Simulation summary

1. KRbMg2Ag2Te4 (space group C222): HSE06 hybrid DFT average distance from K to its 8 nearest neighbors 3.861 Å